Computed values

1. Sn3Te [P4/mmm]: PBEsol volume 29.1 Å³/atom
2. CdSnSe2 [P-1], neutral Cd vacancy (site 1 of 2), 24-atom cell: r2SCAN mean outward shift of the defect site's first shell of neighbours 0.099 Å, largest shift of a host atom 0.125 Å
3. Y2VIrRh2 [C2/m]: HSE06 density of states within about 0.4 eV of the Fermi level 0.355 states/eV per atom
4. Zr5FeSb3 [P63/mcm], substitutional Pb impurity at the Sb site (Pb(Sb)), substitution level 1/12: PBEsol substitution energy 1.03 eV